formula; space group; system; functional; remark; result
GaN (gallium nitride); -; P-Ga pair (P_N–Gaᵢ), net spin 0 μB at charge +3 and 1 μB at charge +2, in a metastable form at charge +2; DFT (r2SCAN); "one charge is never the lowest (negative U); such barriers missed their lab check, and real ones can be far lower"; classical hole capture barrier at charge +2 from the configuration coordinate diagram 0.37 eV
2H-MoS2; P63/mmc; O on S's site next to Se on S's site, 2H polytype, at the measured lattice, charge 0, C1 symmetry, local vibrational mode: the highest of 4; DFT (r2SCAN); -; harmonic wavenumber shift Δν on substituting ¹⁸O for ¹⁶O at the defect's oxygen site -26.2 1/cm
pristine monoclinic WO₃(001); -; etch step COF2(g) → COF (on 1 O) + F (on 1 W) (COF2 breaking its C-F bond), 1.08 nm² cell; ωB97M-V//r2SCAN+rVV10; not checked against measurements; "apparent activation barrier relative to the separated reactants 0.52 eV; activation energy of the reverse reaction 0.98 eV"
GaN (wurtzite), Ca content 16.7% and Zr content 16.7% of cation sites; -; (0001) film at 0% biaxial strain, one quasi-random Ga32Ca8Zr8N48 cell; DFT-PBEsol; the same calculation in r2SCAN+rVV10 missed its lab check; "electronic dielectric constant in the basal plane 6.53; ε∞ parallel to c 6.66"
amorphous In-Ga-Zn oxide (In:Ga:Zn = 2:1:1); -; O atom (neighbours Ga at 1.87 Å (which has 4 O), Zn at 1.96 Å (4 O), In at 2.21 Å (6 O), In at 2.59 Å (6 O)), defect-free, quenched sample 7, 1 eV broadening, energy scale calibrated to ZnO's measured peak; r2SCAN with a full core hole; "such values missed their lab check; a learned potential made the glass"; "oxygen K-edge photoabsorption onset (defined by σ reaching 0.25 Mb) 532.08 eV; E_centroid (O K-edge XAS, 528–548 eV) 538.42 eV; oxygen K-edge absorption peak energy (1st of 4 peaks) 534.0 eV; O K-edge photoabsorption peak location (no. 2 of 4) 536.7 eV; position of the 3rd of 4 oxygen K-edge X-ray absorption peaks 538.6 eV; energy of the 4th of 4 peaks in the oxygen K-edge X-ray absorption spectrum 542.9 eV"
initially bare Y₂O₃(111) slab in the bixbyite structure with 4.6 O/nm² removed and 2 Br added in place of each; -; removal of one surface atom as YBr3(g), 1.94 nm² cell; RPBE//r2SCAN+rVV10; "not checked against measurements; a rebuilt layer, which a real surface needn't reach; an upper bound"; lowest-energy removal cost among the sites examined, any ligands taken off the surface 0.70 eV
zinc-blende GaAs; F-43m; Mg on Ga's site next to Si on Ga's site, charge 0, atom: As with 1 Si at 2.35 Å, 2 Ga at 2.46 Å and 1 Mg at 2.57 Å, 2.4 Å from the defect; DFT (r2SCAN); -; "QTAIM atomic charge of As in the ground state -1.01 e; As Bader charge variation ΔQ with respect to the perfect lattice -0.34 e"
amorphous InGaZnO4 of low density (5.24 g/cm³); -; O atom (neighbours Ga at 1.88 Å (which has 4 O), Zn at 2.01 Å (4 O), Zn at 2.02 Å (4 O), Zn at 2.14 Å (4 O)), defect-free, quenched sample 8, 1 eV broadening, energy scale calibrated to ZnO's measured peak; LAK with a full core hole on r2SCAN geometries; "not checked against measurements; a learned potential made the glass"; "O K-edge XAS peak cross-section (1st of 2 peaks) 1.22 Mb; O K-edge absorption cross section at the 2nd of 2 peaks 0.42 Mb"
reaction Ru(CH2CHCHCH2)(PhEt)* → Ru(PhEt)* + CH2CHCHCH2* on Ru(0001) precovered with 10.1 H per nm²; -; 1.59 nm² cell, PhEt: ethylbenzene; harmonic transition-state theory on optB88-vdW//rev-vdW-DF2; "the same calculation in rev-vdW-DF2 missed its lab check on clean surfaces' barriers; an adsorbate's ring lies on the surface, and has nearly left its metal; the barrier may be far too high, as the path may not begin at the reactant's lowest pose; the search may have missed a lower arrangement of the layer; the saddle is mainly another motion than the bond's breaking; may be too fast, as any rise to the separated fragments isn't counted"; "base-10 logarithm of the forward reaction rate constant in s⁻¹ at 200 °C -1.9; base-10 logarithm of the forward reaction rate constant in s⁻¹ at 300 °C 1.0; base-10 logarithm of the forward reaction rate constant in s⁻¹ at 400 °C 3.0"
polar orthorhombic hafnium oxide; Pca2₁, orthorhombic; Si-vacancy pair (Si_Hf–V_O), charge +1, spin 1/2, on the O site with 4 Hf at a mean 2.18 Å, about C1 symmetry, nucleus: Hf with 7 O at 2.06 to 2.24 Å, 3.77 Å from the atom with the most spin; PBEsol on HSE06 geometries; "hardly checked against measurements for such a metal; the electron may be partly the host's own; the orbital term is left out, and may be large; the isotropic part lacks core polarization"; "isotropic hyperfine coupling constant of ¹⁷⁷Hf 14.0 MHz; axial part (A∥ − A_iso)/2 of the ¹⁷⁷Hf hyperfine tensor 0.56 MHz"
Ti₃SiC₂ (titanium silicon carbide); P6₃/mmc, hexagonal; substitutional Mn on the Ti site, the lowest of the inequivalent sites; PBEsol on r2SCAN geometries; not checked against measurements; solution energy of Mn relative to bulk Mn and bulk Ti 1.84 eV
reaction H₂* → 2 H* on Al/Ir-terminated IrAl(110) precovered with 8.8 Cl per nm²; -; 1.02 nm² cell; optB88-vdW//rev-vdW-DF2; "the same calculation in rev-vdW-DF2 missed its lab check on clean surfaces' barriers; the barrier may be too low, as DFT didn't follow the whole path"; "activation barrier relative to the adsorbed reactant 1.78 eV; ETS relative to the gas-phase reactant 1.71 eV"
Mo(110)/a-Al₂O₃/Mo(110) stack with 6.2 extra O atoms per nm²; -; "Mo atom (bonded to 3 O at 2.18 to 2.40 Å and 7 Mo at 2.63 to 3.29 Å; 3.1 Å from the defect's centre; in the electrode's outer plane) at La on Mo's site (0.6 Å outside the electrode's outer plane) in a stack"; r2SCAN ΔSCF; "atoms' shifts narrowly missed their lab check; one small model of the interface; the stack has a lower, rebuilt form"; "Mo 3d5/2 XPS peak position in binding energy (EF = 0, calibrated to one measured peak) 228.12 eV; ΔBE of Mo 3d (reference: mean line inside the electrode, defect absent) 0.05 eV"
cubic boron arsenide; -; substitutional Mn on the B site, net spin 4 μB at charge 0 and 5 μB at charge -1; DD-r2SCAN; such values missed their lab check; "Eem for electron capture at q = 0 (vertical, if radiative) 1.23 eV; vertical photoionisation energy for electron release from charge state -1 1.42 eV; vertical emission energy for radiative capture of a hole by the defect in charge state -1 0.47 eV; vertical absorption energy for exciting a valence band electron to the defect at charge 0 0.65 eV"
6-layer WSe₂ stack with AbA CaC AbA BcB CaC AbA stacking; -; sites lettered from the bottom, anions in capitals; DFT (LDA); not checked against measurements; "valence band maximum with respect to the top-surface vacuum level -5.162 eV; CBM vs. vacuum (top surface) -4.288 eV"
AlN (aluminum nitride); -; Li-Li pair (Li_Al–Li_Al), charge -1, spin 1/2, about C1 symmetry, nucleus: Li with 4 N at 1.88 to 2.03 Å, part of the defect, 1.95 Å from the atom with the most spin; r2SCAN on HSE06 geometries; the ground state is unsure; "⁷Li isotropic hyperfine coupling constant -6.43 MHz; anisotropic ⁷Li hyperfine constant b (A∥ = a + 2b) -2.42 MHz; ⁷Li quadrupolar coupling constant CQ 0.39 MHz; ∫(ρ↑ − ρ↓) dV over the atom's Voronoi cell 0.043 electrons"
the reaction Rh(EtCp)(cod)* → Rh(cyclo[CCH2CH2CHCHCH2CH2CH])(EtCp)* + H* on Rh(211) precovered with 1.1 (EtCp) per nm²; -; 1.78 nm² cell, cod: 1,5-cyclooctadiene; rev-vdW-DF2; DFT didn't follow the whole path; "length of the breaking C-H bond in the transition state 1.55 Å; abs(ν_imag) at the TS, rigid slab 763 1/cm; net QTAIM charge on the adsorbate in the transition state -0.46 e; E_ZPE(TS) − E_ZPE(IS) -0.19 eV"
bare molybdenum (110) substrate; -; band of the N-H stretch of NH bonded to three Mo (one mode per cell) at the reacting site after the step NH2* → NH* + H* (earlier: NH2 is adsorbed alone), 1.1 nm² cell; DFT-PBEsol; "not checked against measurements; the product may have lower forms"; IR intensity per cell with the field normal to the surface 20 km/mol
layered hexagonal (held flat) AlN with Mg on 25% of the cation sites and Hf on 25% of the cation sites, with the dopants filling whole columns along c; -; stress-free, Al24Mg12Hf12N48 cell; DFT (LDA); not checked against measurements; "cell parameter a 3.432 Å; unit-cell dimension along the c axis 4.352 Å"
amorphous In-Ga oxide (In:Ga = 1:5); -; "O atom (neighbours Ga at 1.77 Å (which has 4 O), Ga at 1.82 Å (3 O); 2.96 Å from the defect) at an O vacancy (charge 0; the missing O was bonded to 3 Ga; nearest metals Ga at 1.5 Å, Ga at 1.5 Å, Ga at 3.4 Å, Ga at 3.7 Å and Ga at 3.7 Å)"; r2SCAN with a full core hole; "such values missed their lab check; a learned potential made the glass; includes a lasting rearrangement of the glass"; "O K-edge XAS onset shift vs. the same atom in the defect-free structure -0.68 eV; change in oxygen K-edge X-ray absorption centroid energy from that of the same atom without the defect 0.02 eV"
polar orthorhombic (Pca21) Hf₀.₅Zr₀.₅O₂ with Be on 3.12% of the cation sites and compensating vacancies on 1.56% of the O sites; -; (001) film at -2% biaxial strain, one quasi-random Zr16Hf15BeO63 cell, uniform polarization reversal through the tetragonal structure; DFT-PBEsol; not checked against measurements; "polarization switching barrier 39.1 meV per formula unit; end-point energy difference of the switching path (final minus initial) at fixed dopant arrangement 15.9 meV per formula unit; spontaneous polarization Ps (half the switched charge along c) 51.1 μC cm⁻²"
p(2×2)-reconstructed Si(100) (initially bare, buckled dimers) after an uptake of 13.5 F atoms nm⁻²; -; one impact of a neutral 75 eV Ar atom, incident along the normal, aimed at a point 0.1 Å from the highest Si atom, on a line that passes 1.30 Å from F 0.8 Å above the top and 1.50 Å from F 0.6 Å above the top, slab at 0 K; PBEsol molecular dynamics; "not checked against measurements; one trajectory, not a mean"; "Ar kinetic energy after reflection 1.10 eV; fraction of incident energy retained by the reflected Ar 1.5 %"
polar α-In₂Se₃-type monolayer In₂Te₃ covered with a monolayer of PtSe₂; -; 2×2 on √3×√3 cells, rotated by 30°, the polar layer strained to fit, the polar layer's dipole towards PtSe2, which lies on its fourfold side; rev-vdW-DF2 with spin-orbit coupling; not checked against measurements; conduction band edge Ec of PtSe₂ with respect to the vacuum level beneath the polar layer -5.152 eV
Sb in place of one Si atom 0.4 Å below the Sc-terminated ScSi(010) surface; -; axes c < a < b, Sb relaxes off the site; RPBE on rescaled rev-vdW-DF2 geometries; "the same calculation in rev-vdW-DF2 missed its lab check on pure metals; run without spin, though it may be magnetic; reference state: run without spin, though it may be magnetic"; segregation energy ΔE_seg referenced to a like site 5.4 Å beneath the surface (negative values favour this site) -0.95 eV
H_i near the SiO₂/Al₀.₂₅Ga₀.₇₅N interfaces (polar faces of Al₀.₂₅Ga₀.₇₅N); -; 0.0 Å into the amorphous SiO2 from interface 2, the N face, (000-1), of Al0.25Ga0.75N against SiO2, bonded to 1 O at charge +1, bonded to 1 N at charge -1; HISS; "one site in one model; shallow levels aren't counted; the H stays a proton, with its electrons on the stack's own atoms; its depth differs with its charge"; "equilibrium trap charge state with the Fermi level at Ev of Al₀.₂₅Ga₀.₇₅N 1 e; most stable defect charge when the Fermi energy is at the bottom of the Al₀.₂₅Ga₀.₇₅N conduction band -1 e"
Os; P63/mmc; Na migration by the vacancy mechanism, on Os's site, paired with a vacancy of Os; RPBE on r2SCAN geometries; the same calculation in r2SCAN missed its lab check on differences between solutes; "diffusion activation energy at the equilibrium vacancy concentration 5.41 eV; Q at fixed vacancy concentration 2.34 eV"
gaseous Ni(CO)3(CNMe); -; name: tricarbonyl(methyl isocyanide)nickel; G0W0@ωB97X-D3(BJ)//ωB97X-D3(BJ); not checked against measurements; "BE of occupied level 1 (levels counted from the highest, degeneracies grouped) 7.6 eV; BE of occupied level 2 (levels counted from the highest, degeneracies grouped) 8.6 eV; BE of occupied level 3 (levels counted from the highest, degeneracies grouped) 13.0 eV; BE of occupied level 4 (levels counted from the highest, degeneracies grouped) 13.5 eV; BE of occupied level 5 (levels counted from the highest, degeneracies grouped) 14.2 eV; BE of occupied level 6 (levels counted from the highest, degeneracies grouped) 15.5 eV"
amorphous Ga-Zn-O with Ga:Zn = 5:1; -; "O atom (bonded to 3 Ga and 1 Zn; to 2 Ga and 1 Zn without the defect; 2.72 Å from the defect) at interstitial H (charge -1; as a hydroxyl; nearest metals Ga at 2.4 Å, Ga at 2.5 Å, Ga at 2.5 Å, Ga at 2.6 Å and Zn at 2.6 Å)"; HSE06 on r2SCAN geometries; "such values missed their lab check; a learned potential made the glass; metals trap two of the electrons; includes a lasting rearrangement of the glass; the sign means little, as η is near 1"; ¹⁷O quadrupole coupling constant (C_Q) 2.92 MHz
Br-doped ZnO (P63mc, 1.39% of O sites substituted, 5.9×10²⁰ cm⁻³); -; periodic array of neutral dopants, at the undoped r2SCAN lattice, no spin-orbit coupling; LAK on r2SCAN geometries; not checked against measurements; EF − E_CBM 0.830 eV
polar orthorhombic (Pca21) Hf₀.₅Zr₀.₅O₂ with Tb on 18.8% of the cation sites and compensating vacancies on 4.69% of the O sites; -; stress-free, one quasi-random Hf13Zr13Tb6O61 cell, uniform polarization reversal with oxygen crossing the cation planes, through Pbcm; r2SCAN+rVV10; "not checked against measurements; the polar phase is strongly distorted; a more distorted form of the stress-free polar phase is lower"; "polarization switching barrier 126.8 meV per formula unit; end-point energy difference of the switching path (final minus initial) at fixed dopant arrangement 38.9 meV per formula unit; spontaneous polarization Ps (half the switched charge along c) 71.7 μC cm⁻²"
Ni(CO)2 adsorbed on Al-terminated NiAl(100); -; -; r2SCAN+rVV10//rev-vdW-DF2; the same calculation in rev-vdW-DF2 missed its lab check; formation energy w.r.t. Ni(s) + CH₄(g) + H₂O(g) + H₂(g) 2.05 eV
Si₂N₂O (disilicon dinitride oxide); Cmc2₁, orthorhombic; Al-F pair (Al_Si–F_O), charge -1, spin 1/2, about C1 symmetry, nucleus: N with 3 Si at 1.72 to 1.75 Å, 1.75 Å from the atom with the most spin; hybrid DFT (HSE06); this charge is never the stable one; local p-channel spin population (PAW-sphere projection) 0.011 electrons